Calculated properties

| Formula | Symmetry | Case | Method | Average outward displacement of the defect's nearest neighbors [angstrom] | Greatest distance moved by any host atom [angstrom] |
|---|---|---|---|---|---|
| Lu5Rh3 | #193 | neutral Rh_Lu (8-fold site), 32 atoms/cell | r2SCAN | -0.007 | 0.269 |